Calculated properties

DFT (PBEsol) run on tantalum oxide (Ta2O5) (Cmmm, No. 65), W_Ta, 1/8 substitution finished: cell parameter a = 3.834 Å, lattice constant b = 13.00 Å, cell length c = 3.857 Å, average nearest-neighbor distance at the 6-coordinate dopant site = 1.946 Å, volume change per atom = -0.613 %
DFT (PBEsol) run on ordered PdGe0.5Si0.5 (Pmn21, No. 31) finished: cell parameter a = 3.429 Å, lattice constant b = 5.736 Å, cell length c = 6.177 Å, density ρ = 8.570 g/cm3, average nearest-neighbor distance ⟨d_NN⟩ = 2.467 Å, minimum nearest-neighbour distance = 2.427 Å